Simulation summary

- NbVO4 [Cmmm], +1% isotropic strain within the (100) plane: AM05 net magnetic moment μ 0.32 μB per atom
- Fe2OSe [R-3m]: DFT (PBEsol) net magnetic moment μ 1.59 μB per atom
- Fe2SrOS2 [Pmmn]: DFT-LDA net magnetic moment μ 1.06 μB per atom
- Mg2Mn3AlS8 [R-3m], on the lattice of Mg2Mn3AlSe8: vdW-DF-cx net magnetic moment μ 0.86 μB per atom